formula  symmetry  system  functional  remark  result
cubic MgO  Fm3̄m, No. 225  Mg-site Ni (Ni_Mg), lowest-energy structure taken separately for each charge  DD-r2SCAN  the supercell may bias an open shell's anisotropy; not checked against measurements  isotropic elastic dipole in charge state 0 (positive for lattice expansion) -0.4 eV
clean Ta(110) surface  -  C atom (in C2H6N; bonded to 3 H and N; one of 2 alike) of the adsorbed product of the step Ti(NMe2)4 → Ti(NMe2)3* + NMe2*, 0.81 nm⁻² coverage  r2SCAN+rVV10  the product may have lower forms  r(C-H) 1.10 Å; r(C-N) 1.48 Å; vertical distance above the highest heavy atom of the adsorbate-free surface 2.8 Å
the gas-phase ligand exchange WH(O)2Cl + SiH4 → WH2(O)2 + SiH3Cl  -  -  ωB97M-V//ωB97X-D3(BJ)  -  Eckart-barrier tunneling enhancement factor at the highest saddle point at 100 °C 1.1; Eckart-barrier tunneling enhancement factor at the highest saddle point at 200 °C 1; Eckart-barrier tunneling enhancement factor at the highest saddle point at 300 °C 1; Eckart-barrier tunneling enhancement factor at the highest saddle point at 400 °C 1
α-Al₂O₃  R3̄c, No. 167  interstitial Ni (Niᵢ), charge +1, spin 1/2, about Ci symmetry, nucleus: Ni with 6 O at 2.01 to 2.13 Å and 2 Al at 2.18 Å, part of the defect and with the most spin  DD-PBE0 on HSE06 geometries  -  spin density integrated over the atom's Voronoi cell 0.919 electrons
A-La₂O₃  -  La-site Zr next to interstitial H (Zr_La–Hᵢ), charge +2, C1 symmetry, local vibrational mode: the 2nd highest of 3 found about its light atoms, a bend or wag of H across its bond to O  r2SCAN meta-GGA  the structure may be metastable in r2SCAN; further local modes may be missing  H→D isotope shift of the defect's harmonic vibrational frequency -308.3 1/cm; H/D wavenumber ratio in the harmonic approximation on deuteration of the defect 1.393
otherwise bare InP(111)A-(2 × 2) surface  -  reaction C(CH3)3* → H* + CH2C(CH3)2(g) (β-hydride elimination; the group's β H atom goes to the In atom that bore the alkyl) at two bonded surface atoms (In-C(CH3)3 and bare P), 1.80 nm² simulation cell  RPBE//r2SCAN+rVV10  not checked against measurements; its electronic state is in doubt  reaction energy ΔEr to the isolated products 0.53 eV; ΔEr to the adsorbed product state, prior to desorption 0.60 eV
Br/Si(100)-(2×1) (two Br per dimer, one on each atom)  -  one impact of a neutral 25 eV F atom, θi = 0°, b = 0.93 Å from Br at +2.1 Å and 0.70 Å from Si at 0 Å relative to the top, T_slab = 0 K, at max force on the projectile  r2SCAN meta-GGA  not checked against measurements; one trajectory, not a mean  potential energy relative to the slab at rest and the projectile at infinity 13.04 eV
bimolecular gas-phase insertion step SiHCl + TiBr₄ → Ti(SiHBrCl)Br₃  -  -  ωB97M-V//ωB97X-D3(BJ)  this method missed its lab check on transition metals' reaction enthalpies  ΔH of reaction at 298 K -127.1 kJ mol⁻¹; reaction Gibbs energy ΔrG at 100 °C and 1 bar -70.2 kJ mol⁻¹; reaction Gibbs energy ΔrG at 200 °C and 1 bar -53.8 kJ mol⁻¹; reaction Gibbs energy ΔrG at 300 °C and 1 bar -37.3 kJ mol⁻¹; reaction Gibbs energy ΔrG at 400 °C and 1 bar -20.8 kJ mol⁻¹